Calculated properties

r²SCAN shifted to the HSE06 gap run on HfIn2MgO6 (R3, #146) finished: photon energy hν at the 1 per micron onset of direct absorption = 4.27 eV, calculated optical absorption onset relative to E_g = 0.09 eV, photon energy hν at the 10 per micron onset of direct absorption = 5.04 eV, direct contribution to the absorption coefficient at 589 nm = 0.00 per μm, ideal PCE at 0.5 μm absorber thickness (direct transitions only) = 0.0 %
r2SCAN meta-GGA run on Fr2Tl3F5 (C2/m) finished: effective electron mass in the b direction = 0.35 m₀, electron mass 20° off the [101] direction = 0.84 m₀, electron mass 3° off the [10−1] direction = 1.3 m₀